Simulation summary

At the RPBE//rev-vdW-DF2 level, CH<sub>3</sub>CH(CH<sub>3</sub>)NCCH<sub>3</sub> adsorbed on θ-CuAl<sub>2</sub>(001) with Al termination (remark: the same calculation in rev-vdW-DF2 missed its lab check) shows a formation energy (against CH4(g), NH3(g) and H2(g)) of 5.03 eV.

At the LAK on r²SCAN geometries level, a Ga atom (bonded to 4 O; 1.72 Å from the defect) at an O vacancy (charge +2; the missing O was bonded to 3 Ga; nearest metals Ga at 1.7 Å, Ga at 2.1 Å, Ga at 2.2 Å, Ga at 2.4 Å and Ga at 3.2 Å) in amorphous In-Ga-O with In:Ga = 1:5 (remark: such values missed their lab check; a learned potential made the glass) shows a quadrupole coupling C_Q of ⁷¹Ga of -16.7 MHz.

According to r²SCAN+rVV10, the etch step (*O)SiF3 + HCl(g) + H2O(g) → *OH + H2O(g) + SiClF3(g) (HCl breaking the last Si-O back bond, with H2O as the proton's relay; once the site has reacted with 1 HF) on low-quartz SiO<sub>2</sub> (0001) surface covered with geminal silanols at 9.7 OH groups per nm² (1.44 nm² cell) has a highest occupied level of the slab (before the step, relative to vacuum) of -8.18 eV, a lowest unoccupied level of the slab (before the step, relative to vacuum) of -1.93 eV, a highest occupied level of the slab (after the step, with any gaseous product gone, relative to vacuum) of -7.92 eV and a lowest unoccupied level of the slab (after the step, with any gaseous product gone, relative to vacuum) of -1.71 eV.

According to LDA on r²SCAN+rVV10 geometries, a free-standing (001) slab of polar orthorhombic (Pca21) HfO<sub>2</sub> with 6 cation layers (polar axis c, 1×2 cell, with 2 × (OH⁻ added on the positive face and H⁺ added on the negative face), doped with 2 Al for Hf and 1 O vacancy per 52 Å² cell, dopants in the outermost cation layer at the polarization's positive face) (remark: the same calculation in r2SCAN+rVV10 missed its lab check; includes a lasting rearrangement of the host; the doped film is only metastable with the dopants in the middle) has a segregation energy from the film's middle (negative if favorable) of -0.848 eV per Al.

At the PBE0-D3(BJ)//ωB97X-D3(BJ) level, the gas-phase dissociative ionization e⁻ + Zr(NH2)3(NMe2) → Zr(NH2)3⁺ + NMe2 + 2 e⁻ (remark: not checked against measurements) shows a thermochemical threshold energy at 0 K of 9.30 eV.

According to r²SCAN ΔSCF on HSE06 geometries, an O atom (bonded to 2 Ge at 1.74 Å with an angle of 125°; 5.1 Å into the amorphous GeO2 from the interface) in a stack of GeO2 on Ge(110) (remark: atoms' shifts narrowly missed their lab check; one small model of the interface) has a core-level O 1s binding-energy shift (relative to the mean line inside the amorphous GeO2) of 0.10 eV.

At the DD-r²SCAN level, a substitutional ruthenium dopant in diamond cubic elemental silicon (space group Fd-3m, #227) (in its lowest form at each charge) shows an isotropic principal value of the elastic dipole (positive if it expands the crystal) (charge 0) of -1.7 eV.

At the HISS level, H interstitial in amorphous In-Ga-Zn-O (In:Ga:Zn = 2:1:1) (171-atom sample no. 3, Fermi level at the conduction band minimum, against ½H2) (remark: a learned potential made the glass; not checked against measurements) shows a formation energy at the most stable site (charge +1) of -1.10 eV, a formation energy at the most stable site (charge -1, counting only the hydride at -1) of 0.40 eV and a formation energy at the most stable site (charge -1, as a hydroxyl beside two trapped electrons) of 0.17 eV.

According to transition-state theory on optB88-vdW//r²SCAN+rVV10, TaCl5 adsorbed on a full inhibitor layer of aniline (bound by aniline → C6H6N* + ½ H2; 1.9 per nm²), less one molecule per cell, on bare Ru(0001) slab (1.57 nm² cell, gas at 10 Pa) (remark: not checked against measurements; with estimated vibrations) has a log10 of the equilibrium fractional coverage by the intact molecule, ignoring reactions (400 °C) of 0.0.

At the HSE06 on r²SCAN geometries level, an O atom (bonded to 4 In at 2.11 to 2.30 Å) (the higher in coupling of 2 such) in non-crystalline In–Ga–Zn oxide with [In]:[Ga]:[Zn] = 10:1:1 (defect-free, quenched sample 3) (remark: such values missed their lab check; a learned potential made the glass) shows a quadrupole coupling C_Q of ¹⁷O of 2.32 MHz.

According to PBE0-D3(BJ)//ωB97X-D3(BJ), the gas-phase dissociative electron attachment e⁻ + Si(NEtMe)(OMe)3 → Si(OMe)3⁻ + NEtMe (remark: not checked against measurements) has a thermochemical threshold energy at 0 K of 2.83 eV.

At the r²SCAN-D4/SMD//B3LYP-D4 level, the aqueous cleavage of the Si-C bond of Si(OSiH3)3-CH3 (a cluster model of a low-k organosilicate) by water (helped by ethylenediamine) (3 further explicit waters, etchant at 1 mol/L, associative path) (remark: this method missed its lab check) shows a Gibbs energy of the reactant complex relative to the separated reactants (25 °C) of 30.9 kJ/mol, a Gibbs energy of the first transition state relative to the separated reactants (Si-O forms and H transfer, 25 °C) of 69.5 kJ/mol, a Gibbs energy of the intermediate relative to the separated reactants (adduct, 25 °C) of 48.7 kJ/mol, a Gibbs energy of the second transition state relative to the separated reactants (Si-C breaks and H transfer, 25 °C) of 147.4 kJ/mol and a Gibbs energy of the product complex relative to the separated reactants (25 °C) of -81.8 kJ/mol.

At the r²SCAN+rVV10 level, wurtzite AlN alloyed with Ca and Zr at 8.33% and 8.33% of the cation sites, respectively ((0001) film at -3% biaxial strain, one quasi-random Al40Ca4Zr4N48 cell) shows an effective coordination number of N of 3.7 and a mean bond length of N of 1.893 Å.

At the rev-vdW-DF2 level, the band of the Al-O stretch of OH bonded to two Al (mixed with the motion of the slab's own bonds; one mode per cell) at the reacting site after the step O-H* + SiCl4 → O-SiCl3* + HCl on hydroxylated α-Al<sub>2</sub>O<sub>3</sub>(0001) slab bearing 15.3 bridging OH per square nanometer of surface (1.4 nm² cell) (remark: the product may have lower forms) shows a mean length of the stretching bonds of 1.816 Å.

According to harmonic transition-state theory on r²SCAN+rVV10//rev-vdW-DF2, the elementary step *BN → *B + *N on the Al-terminated (110) surface of Al<sub>3</sub>Ti (remark: the same calculation in rev-vdW-DF2 missed its lab check on barriers; the surface itself rearranges) has a log10 of the backward rate constant in s⁻¹ (300 °C, per site at unit coverages) of 10.0.

According to r²SCAN+rVV10, a free-standing (-111) slab of monoclinic (P21/c) ZrO<sub>2</sub> with 6 cation layers (bare, doped with 1 La for Zr and 1 interstitial H per 44 Å² cell, dopants in the middle layers) (remark: not checked against measurements) has a solution energy (taking up hexagonal La2O3 and H2O and giving off monoclinic ZrO2) of 0.709 eV per La and a magnitude of the change on doping in the vacuum-level step of 0.58 eV.

According to r²SCAN-D4//ωB97X-D3(BJ), the EI fragmentation ICl + e⁻ → Cl⁺ + I + 2e⁻ in the gas phase (remark: not checked against measurements) has a thermochemical threshold energy at 0 K of 15.13 eV.

At the ωB97M-V//ωB97X-D3(BJ) level, gaseous PH (name: phosphorus monohydride) shows a P 3p share of the orbital emptied by vertical ionization of 99 % and a root-mean-square radius of the orbital emptied by vertical ionization of 1.4 Å.

At the r²SCAN level, polar orthorhombic ZrO<sub>2</sub> (space group 29) with cation-site Mg at 3.12% and compensating O vacancies on 1.56% of the O sublattice ((111) film at +2% biaxial strain, one quasi-random Zr31MgO63 cell, uniform polarization reversal through the tetragonal structure) (remark: the same calculation in r2SCAN+rVV10 missed its lab check; real films switch at far lower fields) shows an intrinsic coercive field from the path's steepest slope (forward) of 6.1 MV/cm and an intrinsic coercive field from the path's steepest slope (backward) of 3.2 MV/cm.

According to HSE06 on r²SCAN geometries, an In atom (bonded to 6 O at 2.07 to 2.57 Å) in InGaZnO<sub>4</sub> (amorphous, low density, 4.75 g/cm³) (defect-free, quenched sample 7) (remark: such values missed their lab check, which had only other elements; a learned potential made the glass) has a quadrupole coupling C_Q of ¹¹⁵In of 248 MHz.

At the HSE level, a chromium atom occupying a silicon lattice site in beta-trisilicon tetranitride (net spin 3 μB at charge -1 and 4 μB at charge -2) shows a transition level above valence band (-1/-2) of 4.15 eV and a transition level below conduction band (-1/-2) of 1.62 eV.

According to r²SCAN with a full core hole, the O atom (of those within 4 Å) whose 1s level changes most at an O vacancy (charge 0) in amorphous In-Ga-Zn oxide (In:Ga:Zn = 1:2:1) (remark: such values missed their lab check; a learned potential made the glass; some sites include a lasting rearrangement of the glass) has a shift of the onset of the O K-edge absorption (relative to the same atom without the defect, mean over 16 sites) of -0.23 eV, a shift of the onset of the O K-edge absorption (relative to the same atom without the defect, lowest of 16 sites) of -0.77 eV, a shift of the onset of the O K-edge absorption (relative to the same atom without the defect, highest of 16 sites) of 0.25 eV, a scatter (1σ) of the shift of the onset of the O K-edge absorption (over 16 sites) of 0.28 eV, a shift of the onset of the O K-edge absorption (relative to the same atom without the defect, mean over the 4 sites where it's bonded to 2 Ga and 1 Zn) of -0.13 eV and a shift of the onset of the O K-edge absorption (relative to the same atom without the defect, mean over the 4 sites where it's bonded to 1 In, 1 Ga and 1 Zn) of -0.43 eV.

At the PBE0-D3(BJ) on r²SCAN+rVV10 geometries level, one He atom in Si<sub>4</sub>O<sub>5</sub>N<sub>2</sub> in non-crystalline form (at one cell's lowest site, centred 2.94 Å from the nearest atom of the undisturbed glass, closest contact He to O 2.94 Å) (remark: not checked against measurements; a learned potential made the glass) shows a solution energy (from the free gas, negative if bound) of -0.05 eV.

According to PBE0-D3(BJ)//ωB97X-D3(BJ), the gas-phase dissociative electron attachment e⁻ + RhMeF2 → RhMeF⁻ + F (remark: not checked against measurements) has a thermochemical threshold energy at 0 K of 2.07 eV.